Simulation summary

- gaseous AlEt2Cl⁻, doublet, anion of: chlorodiethylaluminium: ωB97X-D3(BJ) Hirshfeld charge of the aluminum atom 0.11 e, Hirshfeld partial charge of each Et group -0.37 e, Hirshfeld charge of the chlorine atom -0.38 e, Hirshfeld spin density on Al 0.73, Hirshfeld spin population on each ethyl ligand 0.1, Hirshfeld spin density on Cl 0.06
- gaseous AlH3(AsH3)⁻, doublet, in loosely held pieces, anion of: (arsine)trihydridoaluminium: ωB97X-D3(BJ) Hirshfeld charge of the aluminum atom 0.09 e, Hirshfeld spin density on Al 0.11
- gaseous AlH2(SMe)⁻, doublet, anion of: dihydrido(methanethiolato)aluminium: ωB97X-D3(BJ) Hirshfeld charge of the aluminum atom -0.11 e, partial charge (Hirshfeld) per terminal H on the central Al -0.23 e, Hirshfeld charge on the methanethiolato ligand -0.42 e, Hirshfeld spin density on Al 0.79, Hirshfeld spin population ρ_spin of each single-atom H substituent on the central Al 0.04, Hirshfeld spin population on the methanethiolato ligand 0.12
- gaseous AlH(SiMe3)⁻, singlet, anion of: hydrido(trimethylsilyl)aluminium: ωB97X-D3(BJ) Hirshfeld charge of the aluminum atom -0.32 e, partial charge (Hirshfeld) of the lone H on central Al -0.25 e, Hirshfeld charge on the trimethylsilyl ligand -0.43 e
- gaseous Al(NCO)3⁻, doublet, anion of: tris(isocyanato)aluminium: ωB97X-D3(BJ) Hirshfeld charge of the aluminum atom 0.38 e, Hirshfeld charge on each isocyanato ligand -0.46 e, Hirshfeld spin density on Al 0.76, Hirshfeld spin population on each isocyanato ligand 0.08
- gaseous AlHMeCl⁺, doublet, cation of: chlorohydrido(methyl)aluminium: ωB97X-D3(BJ) Hirshfeld charge of the aluminum atom 0.76 e, partial charge (Hirshfeld) of the lone H on central Al -0.04 e, methyl ligand charge (Hirshfeld) 0.33 e, Hirshfeld charge of the chlorine atom -0.05 e, Hirshfeld spin density on Al 0.15, Hirshfeld atomic spin population of the lone hydrogen atom on the central aluminum 0.09
- gaseous AlMe2(PH3), name: dimethyl(phosphine)aluminium: ωB97X-D3(BJ) Hirshfeld charge of the aluminum atom 0.23 e, sum of Hirshfeld atomic charges within each CH3 ligand -0.22 e, net charge on coordinated phosphine from Hirshfeld population analysis 0.21 e, Hirshfeld spin density on Al 0.67, Hirshfeld spin population per CH3 ligand 0.07, integrated Hirshfeld spin density on the phosphine ligand 0.19
- gaseous Al(O)Me⁻, doublet, anion of: methyloxoaluminium: ωB97X-D3(BJ) Hirshfeld charge of the aluminum atom 0.07 e, Hirshfeld charge of the oxygen atom -0.73 e, methyl ligand charge (Hirshfeld) -0.33 e, Hirshfeld spin density on Al 0.72, Hirshfeld spin density on O 0.12, Hirshfeld spin population of the methyl group 0.16
- gaseous AlH2Cl⁺, doublet, cation of: chlorodihydridoaluminium: ωB97X-D3(BJ) Hirshfeld charge of the aluminum atom 0.84 e, minimum Hirshfeld charge on a single H atom -0.03 e, most positive Hirshfeld charge on a single H atom 0.19 e, Hirshfeld charge of the chlorine atom -0.01 e, Hirshfeld spin density on Al 0.17, lowest spin population on an individual hydrogen atom from Hirshfeld analysis 0.06
- gaseous AlCl2(SH)⁺, doublet, cation of: dichloro(sulfanyl)aluminium: ωB97X-D3(BJ) Hirshfeld charge of the aluminum atom 0.65 e, Hirshfeld (stockholder) charge of each Cl atom -0.07 e, hydrosulphide ligand charge (Hirshfeld) 0.49 e, Hirshfeld spin density on Al 0.03, unpaired spin population on each chlorine from Hirshfeld analysis 0.02, Hirshfeld spin population on the sulfanyl ligand 0.93
- gaseous AlF3(NHMe2), name: (dimethylamine)trifluoroaluminium: ωB97X-D3(BJ) Hirshfeld charge of the aluminum atom 0.57 e, Hirshfeld (stockholder) charge of each F atom -0.32 e, Hirshfeld charge on the dimethylamine ligand 0.39 e
- gaseous AlCl(SMe)⁻, singlet, anion of: chloro(methanethiolato)aluminium: ωB97X-D3(BJ) Hirshfeld charge of the aluminum atom -0.15 e, Hirshfeld charge of the chlorine atom -0.42 e, Hirshfeld charge on the methanethiolato ligand -0.43 e